Q: What does HSE06 give for tetragonal In4BiSb2Se (space group I-42m)?
A: The calculated electronic band gap is 0.00 eV.

Task: estimate the PBEsol+D3 result for cubic In4AsBi3 (space group P-43m) (using the Ga4AsBi3 cell parameters).
Answer: electronic density of states near the Fermi level (within about 0.2 eV) 0.035 states/eV per atom

Task: estimate the rVV10 result for trigonal SnMo3S6Te2 (space group P3m1).
Answer: formation energy -0.50 eV atom⁻¹

Task: estimate the PBEsol+DMFT result for wolframite-type InVO4 (space group P2/c).
Answer: largest long-lived d-shell local moment in the paramagnetic state 0.000 μ_B and highest instantaneous on-site magnetic moment of the d electrons 1.454 μ_B

Task: estimate the AM05+SOC result for MgVO2 (space group C2/m) (+2% uniaxial strain along [100], other dimensions held).
Answer: maximum atom-resolved spin moment 2.282 μ_B and highest atom-resolved orbital moment mL in absolute value 0.034 μ_B

Q: What does MACE-MPA-0 (machine-learned potential) give for Ti3GeTe8 (space group P2)?
A: The Debye temperature from elastic wave velocities is 198.5 K.

Q: What does r²SCAN give for tetragonal intermetallic AgCuIn (space group I4mm) (-3% equibiaxial strain in (100))?
A: The lowest zone-center optical phonon frequency (negative if imaginary) is 101.6 cm-1.

Task: estimate the HSE06 result for PdCu (space group P4/mmm) (on the lattice of AuCu) (remark: without LO-TO splitting).
Answer: ω_max(Γ) 175 cm-1